## a-InGaZnO4 (low density, 5.53 g/cc), In atom (bonded to 5 O; to 6 O without the defect; 2.58 Å from the defect) at an O vacancy holding one H (charge +1; as H on metal; the missing O was bonded to 2 In, 1 Ga and 1 Zn; nearest metals Ga at 1.7 Å, Zn at 2.0 Å, In at 2.6 Å, In at 2.9 Å and Ga at 3.2 Å)
HSE06 on r2SCAN geometries results
remark: such values missed their lab check, which had only other elements; a learned potential made the glass
nuclear quadrupole interaction constant C_Q(¹¹⁵In): 182 MHz